Calculated properties

compound & space group & case & method & WF [eV] & observed \\
\hline
Sc3P2 (scandium phosphide) & Pnma, orthorhombic & (001) surface, terminated by a half-occupied layer of P, with Sc, Sc, P, Sc, Sc, P, Sc, Sc and 2 P beneath & r2SCAN & 3.54 & - \\
WAl5 intermetallic & P6_322, hexagonal & (10-10) surface, terminated by 4 Al, with WAl3 beneath & r2SCAN & 3.83 & - \\
Ba2CaRuO6 (barium calcium ruthenium oxide) & Fm-3m, cubic & (110) surface, terminated by 2 O, with Ba2CaRuO2 beneath & r2SCAN & 4.32 & - \\
Ca2ScHfBi4 intermetallic & P2/m, monoclinic & (100) surface, terminated by a half-occupied layer of Bi, with CaSc beneath & r2SCAN+rVV10 & 3.94 & - \\
PrCuIn intermetallic & P-62m, hexagonal & (11-21) surface, CuIn-terminated, with Pr beneath & r2SCAN & 3.85 & - \\
Sr2Rh3Ir intermetallic & R-3m, rhombohedral & (0001) surface, Sr-terminated, with 3 Rh beneath & r2SCAN & 1.73 & - \\
La2YB10O19 & C2, monoclinic & (110) surface, O-terminated, with LaYBO2 beneath & r2SCAN & 2.23 & - \\
Ru2MnGe (ruthenium manganese germanide) & Fm-3m, cubic & (100) surface, MnGe-terminated, with 2 Ru beneath & r2SCAN & 3.30 & - \\
HoMgSn intermetallic & I4/mmm, tetragonal & (001) surface, Ho-terminated, with Sn beneath & r2SCAN & 3.25 & - \\
SrNi2Al9 intermetallic & P6/mmm, hexagonal & (10-10) surface, SrAl-terminated, with 2 Al beneath & r2SCAN & 3.58 & - \\
DyPtSb (dysprosium platinum antimonide) & F-43m, cubic & (100) surface, DySb-terminated, with Pt beneath & r2SCAN & 3.07 & - \\
LaAu2 intermetallic & P6/mmm, hexagonal & (10-10) surface, Au-terminated, with La beneath & r2SCAN & 4.19 & - \\
SrPtIn4 intermetallic & Cmcm, orthorhombic & (010) surface, In-terminated, with Sr beneath & r2SCAN & 3.72 & - \\
Y4PdAu3 & Pmm2 & (011) surface, ending in Au over Y, Y, Au and Pd & r2SCAN & 3.25 & - \\
rock salt europium monosulfide & - & (111) surface, terminated by a half-occupied layer of Eu, with S beneath & r2SCAN+rVV10 & 2.69 & EuS (cubic, Fm-3m): work function 3.3 eV \\
La14MgIn intermetallic & P4/mmm, tetragonal & (001) surface, terminated by 4 La, with 4 La and 4 La beneath & r2SCAN & 2.83 & - \\
Sr2Pd2Ge (strontium palladium germanide) & Fdd2, orthorhombic & (111) surface, Sr-terminated, with Ge beneath & r2SCAN & 2.20 & - \\
VCr3Al2C2 (vanadium chromium aluminum carbide) & P3m1, trigonal & (10-11) surface, V-terminated, with C beneath & r2SCAN & 4.07 & - \\
MgNb2O4 & Pbcm & (011) surface, ending in half a plane of Nb over 2 O, MgNb, 2 O and Nb & r2SCAN & 3.42 & - \\
Y4ZrN5 (yttrium zirconium nitride) & I4/m, tetragonal & (001) surface, Y4ZrN5-terminated, with Y4ZrN5 beneath & r2SCAN & 1.80 & - \\
CeCuAl3 intermetallic & I4mm, tetragonal & (112) surface, Cu-terminated, with CeAl2 beneath & r2SCAN & 3.81 & - \\
FeNiRh4Al2 intermetallic & P4/mmm, tetragonal & (100) surface, FeRh2Al-terminated, with NiRh2Al beneath & r2SCAN & 4.74 & - \\
SrCu2GeSi & I4mm, tetragonal & (103) surface, Cu-terminated, with Si beneath & r2SCAN & 3.55 & - \\
Th6Mg23 intermetallic & Fm-3m, cubic & (111) surface, terminated by 3 Mg, with Mg beneath & r2SCAN & 3.71 & - \\